Calculated properties

1. trigonal SrZn2N2 (P-3m1): HSE06 with spin–orbit coupling thermoelectric power of the undoped crystal parallel to the a axis at 900 K -560 μV/K, c-axis Seebeck coefficient αc (undoped, T = 900 K) -684 μV/K